DFT results

With optPBE-vdW, we obtain for S7SnY4 (P-3m1) (at 1 GPa) a computed bandgap of 1.61 eV.
Calculations on NaNbS2 (P-6m2) (-1% biaxial strain in the (0001) plane) with B1WC yield a computed bandgap of 1.20 eV.